Computed values

Task: estimate the r²SCAN ΔSCF result for a Ga atom (neighbours O at 1.88, 1.90, 1.91 and 2.03 Å; H at 1.67 Å; nearest metal In at 2.94 Å; 1.67 Å from the defect) at an O vacancy with one H 2.1 Å away (charge -1; as H on metal; the missing O was bonded to 1 In and 2 Ga; the metals nearest to the vacant site are Ga at 1.4 Å, In at 1.7 Å, Ga at 2.5 Å, Ga at 3.4 Å and Ga at 3.4 Å) in amorphous In-Ga oxide (In:Ga = 1:1) (remark: not checked against measurements; a learned potential made the glass; the structure isn't a minimum in HSE06; metals trap two of the electrons, and in HSE06 such forms are almost never as stable as charge +1; without the cell's charged background, about 0.2 eV higher per unit of positive charge).
Answer: Ga 2p core-level binding energy shift relative to the Ga average in the defect-free film -0.60 eV

Q: What does rev-vdW-DF2//r²SCAN+rVV10 give for the reaction HBr(g) → Br(surface) + 1/2 H2(g) on initially bare Si-Co-Si-trilayer-terminated CoSi₂(111) after adsorption of 12.8 Br per nm² (1.10 nm² cell) (remark: not checked against measurements; a rebuilt layer, which a real surface needn't reach)?
A: The average ΔE of reaction over the coverage range from zero to the present coverage is -0.87 eV.

Task: estimate the r2SCAN meta-GGA result for an Al_Mo center in Mo₃Si (trimolybdenum silicide) [Pm3̄n] (remark: not checked against measurements).
Answer: heat of solution of aluminum (references: bulk Al and bulk Mo) 0.91 eV

Task: estimate the PW6B95-D3(BJ)//ωB97X-D3(BJ) (ωB97X-V for some structures) result for the gas-phase reaction of Ni(acac)2 with HCOOH giving Ni(HCOO)(acac) and acetylacetone (enol form) (Hacac: acetylacetone (enol), acac: acetylacetonate) (remark: the same calculation in ωB97M-V missed its lab check on activation energies; the saddle lies below the separated products; a ground state's spin is unsure).
Answer: H(TS) − H(separated reactants) at 298 K on the triplet (S = 1) surface 3.3 kJ/mol

Task: estimate the DFT (PBEsol) result for polar orthorhombic (Pca21) HfO2 with Ca on 3.12% of the cation sites and Mo on 3.12% of the cation sites (stress-free, one quasi-random Hf30CaMoO64 cell, uniform polarization reversal with oxygen crossing the cation planes, through Pbcm) (remark: not checked against measurements).
Answer: transition-state energy for polarization switching, relative to the initial polar state 159.0 meV per formula unit, energy of the switched state relative to the initial state, with the dopant sites unchanged 0.7 meV per formula unit and Ps along c (ΔP/2) 68.3 μC cm⁻²

Q: What does rev-vdW-DF2 give for sulfur in-diffusion at Pd(111) (1.7 S atoms/nm², from its most stable site up to 2.15 Å deep to that 2.15 to 4.3 Å deep) (remark: not checked against measurements; a host atom moved far off its site; the saddle leads to a state with a displaced host atom)?
A: The Ea (overall, without ZPE) is 1.64 eV, the barrier zero-point correction ΔZPE is -0.02 eV and the pre-exp. factor (300 °C) is 5.5e+12 s⁻¹.

Task: estimate the rev-vdW-DF2 result for the reaction CN* → C* + N* on Sc/Si-terminated ScSi(010) (axes c < a < b).
Answer: stretched C-N bond length in the TS geometry (bond breaking) 2.06 Å, TS imaginary mode frequency with a frozen slab (absolute value) 350 cm-1, net charge on the adsorbate at the saddle point (Bader partitioning) -2.97 e and zero-point vibrational energy correction to the forward reaction barrier -0.06 eV

Task: estimate the HSE06 on r²SCAN geometries result for a Zn atom (bonded to 5 O; to 6 O without the defect; 2.73 Å from the defect) at interstitial H (charge +1; as a hydroxyl; nearest metals Ga at 2.4 Å, Ga at 2.4 Å, Zn at 2.6 Å, Zn at 2.7 Å and In at 2.8 Å) in amorphous In-Ga-Zn oxide (In:Ga:Zn = 1:2:1) (remark: such values missed their lab check; a learned potential made the glass).
Answer: QCC C_Q for Zn-67 -20.2 MHz

Q: What does PBEsol + non-self-consistent spin-orbit coupling on rescaled r²SCAN geometries give for a self-supporting film (orientation (110), thickness 1.27 nm) of Al₃Zr (zirconium trialuminide) [I4/mmm] (D023 structure, 9 atomic layers, both faces Al-terminated, 300 K, current along [1-10]) (remark: not checked against measurements)?
A: The width-normalized ballistic conductance is 3.96 G₀/nm, the G_ballistic/A is 0.242 ×10¹⁵ S/m², the ballistic conductance per unit area normalised by its bulk value is 0.556 and the σ/σ_bulk (same constant τ) is 0.309.

Task: estimate the r2SCAN meta-GGA result for GeTe [R3m] (polar rhombohedral structure, in shear on (01-1-1) along [10-11], other stresses relaxed).
Answer: G (small strain) 23.7 GPa

Q: What does HSE06 hybrid DFT give for Au on Al's site in wurtzite AlN [P63mc] (charge -1, spin 1/2, about C3v symmetry, nucleus: N with 3 Al at 1.86 Å and 1 Au at 2.15 Å, 2.15 Å from the atom with the most spin)?
A: The atomic p spin population ρp (PAW sphere) is 0.203 electrons.

Q: What does ωB97M-V/SMD//B3LYP-D4 give for the third transition state in the aqueous cleavage of the Si-F bond of Si(SiH3)3-F (a cluster model of silicon after a halogen's etch) by water (2 further explicit waters, in pure water, associative path; at this point: Si-F breaks and 2 H transfers)?
A: The Wiberg bond order between the central Si and the leaving F is 0.27, the IAO atomic charge at the Si centre is 0.69 e and the net atomic charge of the leaving F from IAO population analysis is -0.64 e.

Q: What does PBE0-D3(BJ)/SMD//B3LYP-D4 give for the aqueous cleavage of the Si-N bond of Si(CH3)3-NHSiH3 (a cluster model of SiCN) by OH⁻ with N(CH3)4⁺ (3 further explicit waters, etchant at 1 mol/L, its parts already together, associative path) (remark: this method missed its lab check; the change with temperature is unreliable; ωB97M-V's Si-N barriers are far below those from measured etch rates)?
A: The lg(k/s⁻¹) per bond from Eyring theory at 80 °C and c(preassociated etchant) = 1 mol/L is -2.6.

Q: What does RPBE//rev-vdW-DF2 give for Ni(CO)₄/CH₃-covered δ-Ni₂Si(100) (b < a < c, Ni-terminated, 5.7 CH₃/nm²) (1.05 nm² cell) (remark: the same calculation in rev-vdW-DF2 missed its lab check on clean surfaces; the layer rearranges into a higher form than its reference, and a lower one may exist; it may split as it lands; an adsorbed state may be short-lived)?
A: The change in adsorption energy relative to the clean surface (positive = weaker binding) is 1.19 eV.

Task: estimate the HSE06 on r²SCAN geometries result for an interstitial Sc atom in organosilicate glass (SiCOH) with CH3:Si = 1:1 (Fermi level at mid-gap) (remark: not checked against measurements; the glass is a bond-switching model; a higher charge may be more stable).
Answer: thermodynamically stable charge state 1 e

Q: What does r²SCAN with half a core hole give for an O atom (neighbours Ga at 1.92 Å (which has 4 O), Ga at 1.94 Å (4 O), Ga at 2.02 Å (4 O), Zn at 2.05 Å (4 O); 3.96 Å from the defect) at an O vacancy (charge +2; the missing O was bonded to 2 Ga and 1 Zn; nearest metals Ga at 2.0 Å, Ga at 2.1 Å, Zn at 2.5 Å, Ga at 3.3 Å and Ga at 3.4 Å) in amorphous Ga-Zn mixed oxide with a molar Ga-to-Zn ratio of 1:1 (1 eV broadening, energy scale calibrated to ZnO's measured peak) (remark: not checked against measurements; a learned potential made the glass)?
A: The O K-edge absorption cross section at the 1st of 2 peaks is 1.39 Mb and the O K-edge XAS peak cross-section (peak 2 of 2) is 1.31 Mb.

Task: estimate the r²SCAN on r²SCAN+rVV10 geometries result for the reaction Si-O + HBr → Si-Br + H-O of one molecule with one Si-O bond in amorphous Si₄₂C₁₀O₆₄ cell representing H-free SiOC with 9 at.% C (at one 1.67 Å bond picked as typical, with the attacked Si bonded to 3 O and 1 C, and the leaving O to 2 Si at an angle of 131° to the bond) (remark: the same calculation in r2SCAN+rVV10 missed its lab check on reaction energies; the glass is a bond-switching model).
Answer: net reaction energy E_rxn (reference: molecule in vacuum and empty glass matrix, negative values favorable) 1.39 eV

Q: What does ωB97X-D3(BJ) give for the homogeneous gas-phase protolytic reaction between Hf(NH₂)₂F₂ and NH₃ producing Hf(NH₂)₃F and HF?
A: The ΔrS(298 K, 1 bar) is -9.4 J/(mol K) and the zero-point vibrational energy contribution to the heat of reaction is -6.0 kJ/mol.

Task: estimate the DFT (PBEsol) result for the band of the scissor of NH2 bonded to N and Ru (one mode per cell) at the reacting site after the step N2H4 → NHNH2* + H* (N2H4 dissociates at a bond to H) on bare Ru(0001) (1.0 nm² cell) (remark: not checked against measurements; the product may have lower forms).
Answer: integrated IR absorption intensity per cell, polarised along the surface normal 19 km/mol

Q: What does PBEsol + defect scattering theory give for Hᵢ–V_Ti in TiSi₂ (titanium disilicide) [Cmcm] (remark: not checked against measurements; another form may be the real one)?
A: The direction-averaged residual resistivity per atomic percent in the dilute limit is 71.3 μΩ cm per at.%.

Q: What does ωB97M-V//r²SCAN+rVV10 give for C₂H₆/Si(100)-(2×1) with NH₂ and H on opposite ends of each dimer and every NH₂ on the same side of the row (coverage 0.85 per nm², intact) (remark: not checked against measurements)?
A: The E_slab+ads − E_slab − E_ads,free is -0.25 eV.

Q: What does PBE0-D3(BJ)//ωB97X-D3(BJ) give for the gas-phase dissociative electron attachment e⁻ + Ti(CH2tBu)Cl3 → TiCl3⁻ + CH2tBu (remark: not checked against measurements)?
A: The reaction threshold energy from thermochemistry at 0 K is 0.05 eV.

Q: What does r²SCAN+rVV10 give for the reaction NH3 → NH2* + H* (dissociative adsorption) on clean Ag(111) (1.15 nm² cell) (remark: not checked against measurements)?
A: The reactant adsorption energy (negative if bound) is -0.58 eV, the energy of the product relative to the separated reactants is 0.78 eV and the energy of reaction from isolated reactants to product, at the best site identified is 0.66 eV.

Task: estimate the HSE06 hybrid DFT result for an added O atom (bonded to 3 Ga at 1.89 to 1.90 Å; 1.0 Å into the GaN from the interface at the N face (000-1) of GaN) at an N dangling bond (backed by three Ga) with O in place of the N (charge 0; 1.0 Å into the GaN from the interface at the N face (000-1) of GaN) in a stack of SiO₂ on the polar planes of GaN (remark: one small model of the interface).
Answer: IAO atomic charge of oxygen in the electronic ground state -0.74 e

Q: What does r2SCAN meta-GGA give for an O atom (neighbours Ga at 1.89 Å (which has 3 O), Zn at 1.99 Å (4 O), Zn at 2.03 Å (5 O), Zn at 2.22 Å (4 O); 3.15 Å from the defect) at an O vacancy (charge +1; the missing O was bonded to 2 Ga and 1 Zn; nearest metals Zn at 1.4 Å, Ga at 2.1 Å, Ga at 2.5 Å, Ga at 2.7 Å and Ga at 3.3 Å) in amorphous Ga-Zn mixed oxide with a molar Ga-to-Zn ratio of 1:2 (remark: not checked against measurements; a learned potential made the glass; this form is never the stable one in HSE06)?
A: The oxygen-17 isotropic hyperfine coupling (HFC) is -51.6 MHz, the smallest-magnitude principal value of the ¹⁷O hyperfine tensor is -36.7 MHz, the oxygen-17 principal hyperfine parameter A of intermediate magnitude is -36.9 MHz and the largest-magnitude principal value of the ¹⁷O hyperfine tensor is -81.1 MHz.

Task: estimate the PBEsol on HSE06 geometries result for a regular C-C bond with added F (charge -1; 0.2 Å into the 4H-SiC from the interface at the Si face (0001) of 4H-SiC; nearest its centre are H at 0.7 Å, C at 0.9 Å and C at 1.7 Å) in a stack of model 4 of the polar SiO₂/4H-SiC interfaces (remark: atoms' shifts narrowly missed their lab check; one small model of the interface; the passivant doesn't stay bonded at the defect).
Answer: defect-induced chemical shift of the oxygen 1s binding energy (initial state, one atom, lower-valued of 2 environments at 3.5 Å from the defect centre) -0.65 eV, defect-induced ΔEB(O 1s) (initial state, one atom 3.5 Å from the defect center, higher of 2 distinct values there) -0.49 eV, defect-induced Si 2p core-level binding-energy shift without final-state effects, for an individual atom 3.8 Å from the defect centre -0.27 eV, defect-induced O 1s core-level binding-energy shift without final-state effects, for an individual atom 4.1 Å from the defect centre -1.28 eV, defect-induced O 1s core-level binding-energy shift without final-state effects, for an individual atom 4.4 Å from the defect centre -1.92 eV and defect-induced Si 2p core-level binding-energy shift without final-state effects, for an individual atom 4.4 Å from the defect centre -1.06 eV

Q: What does r²SCAN+rVV10 give for one Pb atom on substrate-free monolayer 1H-MoSe₂ with a Mo-centred vacancy including three of its first-shell Se atoms (cut from the top face) (remark: not checked against measurements; assumes that the spin changes freely; leaving the opening costs more)?
A: The through-sheet diffusion barrier from above, starting at the landing site is 1.15 eV and the ΔE‡ for upward passage through the sheet, relative to the landing site on the lower face is 1.13 eV.

Q: What does RPBE give for interfacial Cl in the Ir(111)/N-TaN(0001) coincidence interface (N-terminated TaN, WC structure type) (one solute atom per 1.02 nm², matched at 16:13 surface cells, rotated by 13.9°, TaN strained by 2.7% and 2.7%) (remark: not checked against measurements; an idealized interface, with no sites tried inside the TaN)?
A: The E_seg at the most favorable segregation site, relative to a substitutional site in bulk Ir (negative if bound) is -3.78 eV.

Task: estimate the ωB97M-V/SMD//B3LYP-D4 result for Si-Si bond breaking in Si(OH)₂-Si by HF₂⁻/NH₄⁺ in water, edge site, ten-atom Si cage with H termination, (100)-face cluster model (3 further explicit waters, etchant at 1 mol/L, its parts already together, associative path) (remark: this method missed its lab check).
Answer: ΔGRC relative to isolated reactants (T = 25 °C) 11.3 kJ/mol, ΔG_TS1 relative to the sum of the isolated reactants (Si–F bond making, T = 25 °C) 48.4 kJ/mol, Gibbs free energy at 25 °C of adduct intermediate Int1 referenced to the infinitely separated reactants 40.4 kJ/mol, ΔG_TS2 (Si-Si breaking, T = 25 °C, relative to the free reactants) 44.0 kJ/mol, Gibbs energy of the 2nd intermediate with respect to the infinitely separated reactants at 25 °C (bond ruptured, new group attached to the centre) 27.6 kJ/mol and ΔG(separated reactants → TS3) at 25 °C with 3 H transfers in TS3 36.7 kJ/mol

Q: What does HSE06 ΔSCF on r²SCAN+rVV10 geometries give for a surface N atom (bonded to 3 H and Si; donating an H bond to N, donating 2 H bonds to O; level with the adsorbate-free surface's top heavy atom) beside reacted trifluoroacetylacetone (enol) (split into C5H4F3O2 (with no bond to the surface) and H (on N)) on (0001) surface of β-Si₃N₄ with NH₂ and NH coverages of 6.0 and 6.0 nm⁻² (coverage 0.67 per nm²) (remark: its lab check passed, but had no case like this; other products may be lower)?
A: The N 1s BE (vs. E_vac of the adsorbate-free surface, one-point calibration to experiment) is 404.07 eV and the N 1s core-level shift with respect to the substrate line is 3.63 eV.

Task: estimate the r²SCAN+rVV10 on rev-vdW-DF2 geometries result for an ordered monolayer of the phosphonic acid C10H6F17O3P (R-PO(OH)2 → RPO3H* + ½ H2, R = 1H,1H,2H,2H-perfluorodecyl) on clean RuAl(110) (3.19 molecules per nm², 2 per cell) (remark: not checked against measurements; r2SCAN+rVV10's magnetism here may be an artefact).
Answer: ΔE_rxn per molecule (vs uncoated surface + gas, negative if favourable) -2.76 eV and substrate work function before coating 4.82 eV

Q: What does PBE0-D3(BJ)//ωB97X-D3(BJ) give for the entrance-channel complex of gas-phase protonolysis, SnCl₂ + CH₃C(O)OH → Sn(CH₃C(O)O)Cl + HCl (singlet) (remark: not checked against measurements)?
A: The relative enthalpy at 298 K (vs. separated reactants) is -89.9 kJ/mol.